Simulation summary

HSE06@PBE predicts that a (010)-oriented surface of orthorhombic RbTeTl (space group No. 62) (film 10.2 angstroms in thickness) has a computed Eg^dir of 1.843 eV.
PBE0@PBE predicts that rhombohedral AgCl2Li (space group No. 166) has a computed Eg^dir of 5.384 eV.